DFT results

When the (110) SrCa₂Al surface (space group P4/mmm) (d_slab = 10.7 Å) is calculated with DFT (PBEsol), the electron work function is 2.79 eV.

We ran hybrid DFT (HSE06) on the (100) MnNiP surface (space group P4/nmm) (d_slab = 8.4 Å) and found that its electron work function is 4.56 eV.

When a slab cut parallel to the (100) plane of HfZrCoAs (~10 Å thick, indexed on the ordered crystal's axes, outermost As replaced by Bi) is calculated with hybrid DFT (HSE06), the electron work function is 4.05 eV.

When the (101) plutonium ditelluride surface (space group P4/nmm) (d_slab = 7.8 Å) is calculated with DFT-LDA, the electron work function is 5.07 eV.

We ran DFT (r2SCAN) on the (110) TaW surface (space group Fd-3m) (d_slab = 4.5 Å) (remark: doubtful) and found that its electron work function is 4.63 eV.

We ran r2SCAN+D3(BJ) on an ultrathin sheet of PVS₄ (space group C2/m) (2-layer) (remark: doubtful) and found that its electron work function is 5.70 eV.

We ran r2SCAN+SOC on the (110) surface of MoPt3 (space group Pmmm) (4.5 Å film) and found that its electron work function is 5.35 eV.

We ran optB88-vdW on the (110) surface of Hf3ZrPd2 (space group P4mm) (4.6 Å film) and found that its electron work function is 3.65 eV.

We ran BEEF-vdW on the (110) surface of HfS (space group I41md) (11.9 Å film) and found that its electron work function is 3.23 eV.

When the (110) Sc₂PtPd surface (space group Fm-3m) (d_slab = 11.5 Å) is calculated with hybrid DFT (HSE06), the electron work function is 3.57 eV.

When a neutral Mg vacancy in a sheet of Mg2SeI2 (35-atom cell) is calculated with PBEsol+D3, the electron work function is 6.20 eV.

We ran mBEEF on the (010) surface of WCoPt (space group Imm2) (9.2 Å film) and found that its electron work function is 4.84 eV.